Simulation summary

[r²SCAN] monoclinic hafnium oxide, S(O)-V(O) associate, lowest-energy structure taken separately for each charge (remark: not checked against measurements): relaxation volume in charge state +1 with the Fermi level at the valence band maximum = 2.2 Å^3, relaxation volume (charge state +1, electron reservoir at the CBM) = 3.1 Å^3
[DD-r2SCAN] corundum (alumina), Ga(Al)-H(i) associate, lowest-energy structure taken separately for each charge (remark: not checked against measurements): relaxation volume in charge state +1 with the Fermi level at the valence band maximum = 5.6 Å^3, relaxation volume (charge state +1, electron reservoir at the CBM) = 13.6 Å^3, sensitivity of the defect formation energy to biaxial tensile strain in the (001) plane, charge state +1, electron chemical potential at the VBM = -52 meV/%, strain derivative of the defect formation energy for uniaxial stress along [100] (tensile strain positive), charge state +1, EF at the VBM, minimum over defect orientations = -52 meV/%, upper limit over orientations of the formation energy vs. tensile strain slope, uniaxial stress along [100], charge +1, Fermi energy at the valence band edge = 5 meV/%
[HSE06] 4H-silicon carbide, Ga(Si)-S(C) associate, lowest-energy structure taken separately for each charge (remark: not checked against measurements): relaxation volume in charge state 0 = 14.0 Å^3, biaxial strain coefficient of the formation energy, (001) plane, tensile strain positive, charge state q = 0 = -404 meV/%, strain derivative of the defect formation energy for uniaxial stress along [100] (tensile strain positive), charge state 0, minimum over defect orientations = -165 meV/%, strain derivative of the defect formation energy for uniaxial stress along [100] (tensile strain positive), charge state 0, maximum over defect orientations = -149 meV/%
[HSE06] wurtzite GaN [P63mc], Ge on Ga's site next to interstitial N, in its lowest form at each charge (remark: not checked against measurements): relaxation volume in charge state +1 with the Fermi level at the valence band maximum = 11.4 Å^3, relaxation volume (charge state +1, electron reservoir at the CBM) = 17.5 Å^3, sensitivity of the defect formation energy to biaxial tensile strain in the (001) plane, charge state +1, electron chemical potential at the VBM = -229 meV/%, strain derivative of the defect formation energy for uniaxial stress along [100] (tensile strain positive), charge state +1, EF at the VBM, minimum over defect orientations = -135 meV/%, upper limit over orientations of the formation energy vs. tensile strain slope, uniaxial stress along [100], charge +1, Fermi energy at the valence band edge = -21 meV/%